Computed values

| formula | space group | theory | remark | magnetic moment per atom [μ_B/atom] |
|---|---|---|---|---|
| orthorhombic SrCdTl | Pnma, no. 62 | r²SCAN | - | 0.0 |
| rhombohedral Fe$_{6}$O$_{7}$ | R3, no. 146 | r2SCAN+U | - | 0.6 |
| cubic Ir$_{3}$Zn | Pm-3m, no. 221 | GGA-PBE | - | 0.0 |
| Sr2CoMoO6 | P21/c | r2SCAN+U | - | 0.0 |
| rhombohedral In$_{2}$Po$_{2}$Te | R3m, no. 160 | r2SCAN+rVV10 | - | 0.0 |
| BaS | Pm-3m | r2SCAN+rVV10 | - | 0.0 |
| cubic LiTlS | P2$_{1}$3, no. 198 | r²SCAN | - | 0.0 |
| 2H delafossite AuAlO$_{2}$ | - | HSE | - | 0.0 |
| KAuO2 | Immm | r2SCAN+rVV10 | - | 0.0 |
| ScCu2ErTe4 | P2/m, monoclinic | r2SCAN+rVV10 | 4f moments left out | 0.0 |
| trigonal NaGeIO$_{6}$ | P312, no. 149 | r²SCAN | - | 0.0 |
| wolframite-type GaTaO$_{4}$ | - | HSEsol | - | 0.0 |
| SrPt2Au3 | P6/mmm | r²SCAN | - | 0.0 |
| rhombohedral NaLi$_{2}$MoF$_{6}$ | R3, no. 146 | r²SCAN | the magnetic order is undecided | 0.3 |
| Mg3CrSe4 | Pm-3m | r²SCAN | - | 0.5 |
| cubic Fe$_{3}$Al$_{2}$B$_{3}$O$_{12}$ | Ia-3d, no. 230 | r2SCAN+U | - | 0.0 |
| BaGaGeH | P3m1 | GGA-PBE | - | 0.0 |
| cubic Li$_{2}$CrO$_{4}$ | Fd-3m, no. 227 | r²SCAN | - | 0.0 |
| rosiaite-type CaSb$_{2}$O$_{6}$ | - | r2SCAN+U | - | 0.0 |
| hexagonal MgZnOS | P6$_{3}$mc, no. 186 | r2SCANh | - | 0.0 |
| Sr2CrRuO6 | Cmc21 | PBE+U | - | 0.0 |
| rhombohedral Rh$_{5}$Be$_{4}$Ge | R-3m, no. 166 | r²SCAN | - | 0.0 |
| triclinic Na$_{4}$CuMn$_{5}$O$_{10}$ | P-1, no. 2 | r²SCAN | - | 0.0 |
| orthorhombic KGeBr$_{3}$ | Cmc2$_{1}$, no. 36 | r2SCAN+rVV10 | - | 0.0 |
| tetragonal BaBe$_{2}$As$_{2}$ | I4/mcm, no. 140 | r²SCAN | - | 0.0 |
| BaCu2Te2 | Pnma | r2SCAN+rVV10 | - | 0.0 |
| MnCoB | P4/mbm | r²SCAN | - | 1.5 |
| orthorhombic NiThTe$_{3}$ | Cmcm, no. 63 | r²SCAN | - | 0.0 |
| triclinic Rb$_{4}$ZnO$_{3}$ | P-1, no. 2 | GGA-PBE | - | 0.0 |
| KLi2Bi | Fm-3m | HSE | - | 0.0 |
| monoclinic La$_{4}$I$_{9}$Br$_{3}$ | Pm, no. 6 | r2SCAN+rVV10 | - | 0.0 |
| Sr2CePtO6 | C2/m | r²SCAN | - | 0.0 |